Calculated properties

compound & symmetry & system & functional & e²qQ/h for ⁶⁹Ga [MHz] & Voronoi atomic spin population ρ [electrons] \\
\hline
beta-Ga2O3 & C2/m & Be on Ga's site next to Li on Ga's site, charge 0, spin 1/2, on the Ga site with 4 O at a mean 1.84 Å and the Ga site with 4 O at a mean 1.84 Å, about C1 symmetry, nucleus: Ga with 4 O at 1.82 to 1.87 Å, 1.87 Å from the atom with the most spin & r²SCAN on HSE06 geometries & -19.5 & -0.004 \\
wurtzite gallium mononitride & P6₃mc, no. 186 & complex formed by gallium-site beryllium and gallium-site zinc (Be_{Ga}–Zn_{Ga}), charge -1, spin 1/2, about C1 symmetry, nucleus: Ga with 4 N at 1.94 to 1.97 Å, 3.45 Å from the atom with the most spin & DD-PBE0 on HSE06 geometries & -9.89 & -0.002 \\